Computed values

## Si3N4(0001) (β phase, NH2: 6.0 nm⁻², NH: 6.0 nm⁻²), N atom (bonded to H, and to N of the surface; accepting 2 H bonds from N) of intact adsorbed NH, coverage 0.67 × 10¹⁴ cm⁻²
r²SCAN ΔSCF on r²SCAN+rVV10 geometries results
remark: its lab check passed, but had no case like this; at best metastable, as a reacted form is lower
N 1s core-electron binding energy (CEBE) from the adsorbate-free substrate's vacuum level on a scale anchored to one measured line: 401.57 eV
XPS chemical shift of N 1s from the substrate component: 1.15 eV
ΔBE_initial(N 1s) vs. substrate peak: 0.43 eV
screening component of the substrate-referenced nitrogen 1s binding-energy shift: 0.72 eV

## bare Si(100), with buckled dimers (p(2×2)), N atom (in C6H18N3Sn; bonded to 2 C and Sn, and to Si of the surface; one of 2 alike) of reacted Sn(NMe2)4 (split into C6H18N3Sn (on Si) and C2H6N (on Si)), coverage 0.85 per nm²
r²SCAN ΔSCF on r²SCAN+rVV10 geometries results
remark: its lab check passed, but had no case like this; other products may be lower
N 1s core-electron binding energy (CEBE) from the adsorbate-free substrate's vacuum level on a scale anchored to one measured line: 404.34 eV

## Ir(111)-(2×2)-O (θ = 1/4, fcc sites), N atom (bonded to 2 C and Zr; one of 2 alike) of intact adsorbed Zr(NMe2)4, coverage 0.98 × 10¹⁴ cm⁻²
PBEsol ΔSCF on r²SCAN+rVV10 geometries results
remark: its lab check passed, but had no case like this
N 1s binding energy (referenced to the Fermi level, calibrated to one measured line): 397.55 eV

## gaseous (dimethylamino)trimethylsilane (SiMe3(NMe2)), N atom (bonded to 2 C and Si), free gas-phase molecule
HSE06 ΔSCF on r²SCAN+rVV10 geometries results
N 1s core ionization energy (vacuum-level reference, calibrated using one measured peak): 403.76 eV
XPS chemical shift of N 1s vs. N bonded to 3 H in NH3(g): -1.75 eV

## (0001)-oriented crystalline SiO2 (α-quartz) with 9.7 geminal surface hydroxyls per nm², N atom (in C8H25N4Zr; bonded to H, 2 C and Zr; donating an H bond to O) of reacted Zr(NMe2)4 (turned into C8H25N4Zr (with H from the slab, on O)), coverage 0.70 × 10¹⁴ cm⁻²
HSE06 ΔSCF on r²SCAN+rVV10 geometries results
remark: its lab check passed, but had no case like this; other products may be lower
N 1s core-electron binding energy (CEBE) from the adsorbate-free substrate's vacuum level on a scale anchored to one measured line: 405.29 eV

## m-HfO2(001) with TiN(111) top and bottom electrodes, N atom (bonded to 6 Ti at 2.05 to 2.13 Å; 1.1 Å into the electrode from the electrode's outer plane) in a stack
PBEsol ΔSCF on r²SCAN geometries results
remark: atoms' shifts narrowly missed their lab check; one small model of the interface
N 1s binding energy relative to the Fermi level, calibrated to one measured line: 397.79 eV
N 1s core-level shift relative to the mean binding energy inside the electrode: 0.46 eV
initial-state contribution to the N 1s core-level shift relative to the mean line inside the electrode: 0.33 eV
N 1s final-state shift (screening part only) relative to the electrode-interior mean: 0.13 eV

## adsorbate-free CoSi2(111) cut to expose an intact Si-Co-Si sandwich layer, N atom (bonded to 2 C and Hf) of intact adsorbed Hf(NEtMe)4, coverage 0.91 × 10¹⁴ cm⁻²
RPBE ΔSCF on r²SCAN+rVV10 geometries results
remark: its lab check passed, but had no case like this; the hole is probably overscreened in this small cell
N 1s binding energy (referenced to the Fermi level, calibrated to one measured line): 398.11 eV

## fluorinated (-111) face of monoclinic-phase HfO2 carrying 18.3 fluorine atoms per square nanometer, N atom (bonded to 2 C and Hf; one of 2 alike) of intact adsorbed Hf(NMe2)4, coverage 0.76 × 10¹⁴ cm⁻²
HSE06 ΔSCF on r²SCAN+rVV10 geometries results
remark: its lab check passed, but had no case like this; the surface is metastable, as it has a lower form; a bond of the surface opens
N 1s core-electron binding energy (CEBE) from the adsorbate-free substrate's vacuum level on a scale anchored to one measured line: 404.82 eV

## bare TiN(100), N atom (bonded to 3 Si, and to Ti of the surface) of intact adsorbed trisilylamine, coverage 0.86 per nm²
r²SCAN ΔSCF on r²SCAN+rVV10 geometries results
remark: its lab check passed, but had no case like this; at best metastable, as a reacted form is lower
N 1s binding energy (referenced to the Fermi level, calibrated to one measured line): 399.13 eV
XPS chemical shift of N 1s from the substrate component: 1.91 eV
ΔBE_initial(N 1s) vs. substrate peak: 0.83 eV
screening component of the substrate-referenced nitrogen 1s binding-energy shift: 1.08 eV

## clean Ru(0001), N atom (in C4H12N2Si; bonded to 2 C and Si, and to Ru of the surface) of reacted SiH2(NMe2)2 (split into C4H13N2Si (on Ru) and H (on Ru)), coverage 0.99 × 10¹⁴ cm⁻²
PBEsol ΔSCF on r²SCAN+rVV10 geometries results
remark: its lab check passed, but had no case like this; other products may be lower
N 1s binding energy (referenced to the Fermi level, calibrated to one measured line): 399.02 eV

## Mo(110) surface with a 1/2 ML (2×1) oxygen overlayer in threefold sites, N atom (bonded to C and N, and to Mo of the surface) of intact adsorbed 1,2,4-triazole, coverage 0.89 × 10¹⁴ cm⁻²
RPBE ΔSCF on r²SCAN+rVV10 geometries results
remark: its lab check passed, but had no case like this
N 1s binding energy (referenced to the Fermi level, calibrated to one measured line): 400.21 eV

## gaseous tris(dimethylamido)aluminium dimer ([Al(NMe2)3]2), N atom (bonded to 2 C and Al; one of 4 alike), free gas-phase molecule
RPBE ΔSCF on r²SCAN+rVV10 geometries results
remark: its lab check passed, but lacked some of these elements
N 1s core ionization energy (vacuum-level reference, calibrated using one measured peak): 402.91 eV
XPS chemical shift of N 1s vs. N bonded to 3 H in NH3(g): -2.61 eV

## gaseous bis(1-dimethylamino-2-methyl-2-propoxo)germanium (Ge(dmamp)2), N atom (bonded to 3 C), free gas-phase molecule
r²SCAN ΔSCF on r²SCAN+rVV10 geometries results
N 1s core ionization energy (vacuum-level reference, calibrated using one measured peak): 404.60 eV
XPS chemical shift of N 1s vs. N bonded to 3 H in NH3(g): -0.92 eV
N 1s binding-energy shift excluding final-state relaxation, relative to N coordinated to 3 H in gaseous NH3: 1.09 eV
final-state relaxation contribution to the N 1s chemical shift from nitrogen bonded to 3 hydrogen atoms in the free NH3 molecule: -2.01 eV